Simulation summary

- Co₃NiSi₈ (Cmmm), (001) biaxial strain, ε = -0.8%: PET-MAD-S 1.6 (machine-learned potential) volume per atom 12.4 Å3/atom
- WPdSi (I4mm): PET-OMat-S (machine-learned potential) (remark: without LO-TO splitting) highest phonon wavenumber at q = 0 (without LO–TO splitting) 301 cm⁻¹
- Ba3Sn2TiO9 (P4/mmm): rigid-ion Morse (force field) Hill-averaged shear modulus GH 91.97 GPa, modulus of elasticity (Hill average) 230.7 GPa, C11 253.5 GPa, C12 105.1 GPa, C13 108.0 GPa, C33 258.6 GPa
- Ga₃Al₂BN₆ (P3m1): PET-OMAD-S (machine-learned potential) E_form -0.84 eV per atom